DFT results

Calculations on adsorbed Rh(CH₂CHCH₂)₃ on Rh(100) with detailed balance with unit sticking on optB88-vdW//rev-vdW-DF2 (remark: the same calculation in rev-vdW-DF2 missed its lab check on binding energies; a bond is so stretched that an adsorbate may be little more than its pieces) yield a log10 of the desorption rate constant in s⁻¹ (200 °C) of -26.5, a log10 of the desorption rate constant in s⁻¹ (300 °C) of -18.7 and a log10 of the desorption rate constant in s⁻¹ (400 °C) of -13.3.
With detailed balance with unit sticking on optB88-vdW//rev-vdW-DF2, we obtain for CpH adsorbed on Al/Cu-terminated θ-CuAl2(101) (remark: the same calculation in rev-vdW-DF2 missed its lab check on binding energies) a log10 of the desorption rate constant in s⁻¹ (200 °C) of 11.2, a log10 of the desorption rate constant in s⁻¹ (300 °C) of 12.3 and a log10 of the desorption rate constant in s⁻¹ (400 °C) of 13.1.
With detailed balance with unit sticking on rev-vdW-DF2, we obtain for CH3C(CH2)OH adsorbed on Pt(111) (remark: this method missed its lab check on binding energies) a log10 of the desorption rate constant in s⁻¹ (200 °C) of 2.3, a log10 of the desorption rate constant in s⁻¹ (300 °C) of 5.0 and a log10 of the desorption rate constant in s⁻¹ (400 °C) of 6.9.
Calculations on Al(Me-amd)Cl2 adsorbed on Al/Cu-terminated η2-CuAl(001) (axes b < c < a) (Me-amd: N,N'-dimethylacetamidinate) with detailed balance with unit sticking on rev-vdW-DF2 (remark: this method missed its lab check on binding energies) yield a log10 of the desorption rate constant in s⁻¹ (200 °C) of -1.1, a log10 of the desorption rate constant in s⁻¹ (300 °C) of 2.5 and a log10 of the desorption rate constant in s⁻¹ (400 °C) of 5.0.
With detailed balance with unit sticking on optB88-vdW//rev-vdW-DF2, we obtain for C₂H₄ adsorbed on RuAl(110) exposing both Al and Ru atoms (remark: the same calculation in rev-vdW-DF2 missed its lab check on binding energies) a log10 of the desorption rate constant in s⁻¹ (200 °C) of 3.5, a log10 of the desorption rate constant in s⁻¹ (300 °C) of 5.8 and a log10 of the desorption rate constant in s⁻¹ (400 °C) of 7.3.
Calculations on AlH₂I(ads) on Ni₂Al₃(101̄1) with Al termination with detailed balance with unit sticking on r2SCAN+rVV10//rev-vdW-DF2 (remark: the same calculation in rev-vdW-DF2 missed its lab check on binding energies) yield a log10 of the desorption rate constant in s⁻¹ (200 °C) of -10.8, a log10 of the desorption rate constant in s⁻¹ (300 °C) of -6.0 and a log10 of the desorption rate constant in s⁻¹ (400 °C) of -2.7.
Calculations on PF₃(ads) on NiAl(100) with Al termination with detailed balance with unit sticking on r2SCAN+rVV10//rev-vdW-DF2 (remark: the same calculation in rev-vdW-DF2 missed its lab check on binding energies) yield a log10 of the desorption rate constant in s⁻¹ (200 °C) of -10.5, a log10 of the desorption rate constant in s⁻¹ (300 °C) of -5.9 and a log10 of the desorption rate constant in s⁻¹ (400 °C) of -2.7.
With detailed balance with unit sticking on rev-vdW-DF2, we obtain for MoOI(ads) on Mo₅Si₃(110) with Si termination (remark: this method missed its lab check on binding energies) a log10 of the desorption rate constant in s⁻¹ (200 °C) of -38.6, a log10 of the desorption rate constant in s⁻¹ (300 °C) of -28.6 and a log10 of the desorption rate constant in s⁻¹ (400 °C) of -21.5.
Calculations on CH₃C(CH₂)CH₃ on the Al-terminated (110) surface of D0₂₃ ZrAl₃ with detailed balance with unit sticking on r2SCAN+rVV10//rev-vdW-DF2 (remark: the same calculation in rev-vdW-DF2 missed its lab check on binding energies) yield a log10 of the desorption rate constant in s⁻¹ (200 °C) of 8.6, a log10 of the desorption rate constant in s⁻¹ (300 °C) of 10.1 and a log10 of the desorption rate constant in s⁻¹ (400 °C) of 11.2.
Calculations on AlH2(dmap) adsorbed on Ni(111) (dmap: 1-dimethylamino-2-propoxide) with detailed balance with unit sticking on RPBE//rev-vdW-DF2 (remark: the same calculation in rev-vdW-DF2 missed its lab check on binding energies; some starts fell apart, so it may be short-lived) yield a log10 of the desorption rate constant in s⁻¹ (200 °C) of 10.6, a log10 of the desorption rate constant in s⁻¹ (300 °C) of 11.8 and a log10 of the desorption rate constant in s⁻¹ (400 °C) of 12.7.
Calculations on CH₃OH on the Mo/Si-terminated (110) surface of tetragonal MoSi₂ with detailed balance with unit sticking on rev-vdW-DF2 (remark: this method missed its lab check on binding energies) yield a log10 of the desorption rate constant in s⁻¹ (200 °C) of 7.6, a log10 of the desorption rate constant in s⁻¹ (300 °C) of 9.0 and a log10 of the desorption rate constant in s⁻¹ (400 °C) of 10.0.
Calculations on surface-bound C₂H₄ on (210)-oriented HfSi (silicon termination, axial lengths b < c < a) with detailed balance with unit sticking on optB88-vdW//rev-vdW-DF2 (remark: the same calculation in rev-vdW-DF2 missed its lab check on binding energies) yield a log10 of the desorption rate constant in s⁻¹ (200 °C) of 7.0, a log10 of the desorption rate constant in s⁻¹ (300 °C) of 8.4 and a log10 of the desorption rate constant in s⁻¹ (400 °C) of 9.3.